First-principles data

Q: What does r2SCAN+rVV10 give for Fm-3m Au(110) on Ibam Ba2ZnBi2(010), fit 2?
A: The shortest distance across is 2.81 Å and the interface dipole is 2.28 eV.

Q: What does r2SCAN+rVV10 give for vacancy-ordered double perovskite Cs2ZrCl6(111) covered by fcc Ag(111) (remark: this method failed a lab check: work of separation)?
A: The work of separation is 0.339 J/m².

Q: What does r2SCAN+rVV10 with HSE06 band edges give for orthorhombic AgCuS(110) on a mullite-type Bi2Al4O9(001) substrate, coincidence cell 2?
A: The valence offset (film less substrate) is 2.18 eV and the conduction offset (film less substrate) is -0.550 eV.

Task: estimate the r2SCAN+rVV10 with HSE06 band edges result for Fm-3m RbH(100) on Cmcm BaZnOS(010).
Answer: valence offset (film less substrate) 0.539 eV and conduction offset (film less substrate) 1.06 eV

Task: estimate the HSE06 with r2SCAN's spin-orbit shift result for the LaOCl/WSi2N4 vdW heterojunction.
Answer: computed lower sheet's gap 2.73 eV and computed upper sheet's gap 5.90 eV

Q: What does r2SCAN+rVV10 give for B2 HoMg(100) covered by trigonal NiTe2(0001)?
A: The shortest distance across is 2.81 Å.

Q: What does r2SCAN+rVV10 give for M-LiTa3O8(110) covered by fcc Au(110)?
A: The shortest distance across is 2.37 Å and the interface dipole is 1.21 eV.

Q: What does r2SCAN+rVV10 with HSE06 band edges give for Pbcm PbO(100) on P63/mmc InSe(0001)?
A: The valence offset (film less substrate) is 0.0731 eV and the conduction offset (film less substrate) is 1.85 eV.